Simulation summary

According to HSE, tetragonal Ti4CN (I-4m2, tetragonal) (remark: doubtful: it includes the strain energy of another functional's geometry) has an E_f of -1.09 eV per atom. According to r²SCAN, tetragonal Ti3NbMoGa3 (P4mm, tetragonal) has an E_f of -0.25 eV per atom. According to r²SCAN, Ca2GdO3 (P-3m1) (remark: not the ground state) has an E_f of -3.10 eV per atom. According to rev-vdW-DF2, orthorhombic BaAlGaSe4 (Ama2, orthorhombic) (remark: doubtful: it includes the strain energy of another functional's geometry) has an E_f of -1.21 eV per atom. According to r²SCAN, rhombohedral InGa3P2As2 (R3m, rhombohedral) has an E_f of -0.42 eV per atom. At the PET-OMat-S (machine-learned potential) level, Lu4InGaN6 (P2/m) shows an E_f of -1.23 eV per atom. According to GGA-PBEsol, monoclinic HgZn2CdSSe3 (Cm, monoclinic) has an E_f of -0.53 eV per atom. At the PET-OMAD-S (machine-learned potential) level, monoclinic CdZn2SeTe2 (P2, monoclinic) shows an E_f of -0.35 eV per atom. According to r²SCAN, monoclinic PbSnSeS (C2/m, monoclinic) has an E_f of -0.54 eV per atom. At the optB88-vdW level, rhombohedral In4GaAs2Sb3 (R3m, rhombohedral) (remark: doubtful: it includes the strain energy of another functional's geometry) shows an E_f of -0.12 eV per atom. At the GGA-PBEsol level, triclinic Mg4Cd2TeSe5 (P1, triclinic) shows an E_f of -0.94 eV per atom. At the SG4 level, orthorhombic BaPtInSn2 (Imm2, orthorhombic) shows an E_f of -0.71 eV per atom. At the BLYP level, tetragonal LaRh2SiAs (I4mm, tetragonal) shows an E_f of -0.88 eV per atom. According to HSE, orthorhombic Sr2ZnBi2 (Cmc21, orthorhombic) has an E_f of -0.81 eV per atom. According to HSE, tetragonal Mo4GaGe (P4/mmm, tetragonal) (remark: doubtful: it includes the strain energy of another functional's geometry) has an E_f of -0.04 eV per atom. At the rVV10 level, rhombohedral Bi2Sb2S3Te3 (R-3m, rhombohedral) shows an E_f of -0.29 eV per atom. At the HSE level, tetragonal CdMnSn (P4/nmm, tetragonal) (remark: not the ground state; doubtful: it includes the strain energy of another functional's geometry) shows an E_f of 0.02 eV per atom. According to BEEF-vdW, monoclinic ordered Sn0.5Ge0.5O (Pc, monoclinic) has an E_f of -1.32 eV per atom. According to PBEsol+D3(BJ), rhombohedral MgAgF3 (R-3, rhombohedral) (remark: doubtful: it includes the strain energy of another functional's geometry) has an E_f of -2.43 eV per atom. At the HSE level, orthorhombic LaPdIn2Si (Imm2, orthorhombic) shows an E_f of -0.68 eV per atom. According to GGA-PBEsol, monoclinic In3SbS3 (Cm, monoclinic) has an E_f of -0.35 eV per atom. At the GGA-PBEsol level, tetragonal MgLaPt (P4/nmm, tetragonal) shows an E_f of -0.80 eV per atom. According to PET-MAD-S 1.6+D3(BJ) (machine-learned potential), MgHg4SSeTe3 (Cm) has an E_f of -0.44 eV per atom. According to r²SCAN+SOC, Ti2ZnGe3 (Amm2) has an E_f of -0.40 eV per atom.